Calculated properties

formula  system  functional  remark  result
clean monoclinic ZrO₂(1̄11) slab  Cl atom (bonded to Si; 1.9 Å above the adsorbate-free surface's top heavy atom) of intact adsorbed SiCl4, adsorbed at an areal density of 0.75/nm²  r²SCAN+rVV10  at best metastable, as a reacted form is lower  bond length Cl-Si 2.12 Å
clean Ru(0001)  Cl atom (bonded to Si, and to Ru of the surface; one of 2 alike) of intact adsorbed SiMeCl3, adsorbed at an areal density of 0.99/nm²  r²SCAN+rVV10  at best metastable, as a reacted form is lower  bond length Cl-Si 2.07 Å; bond length Cl-Ru (to the surface) 2.62 Å; height above the adsorbate-free surface's top heavy atom 2.6 Å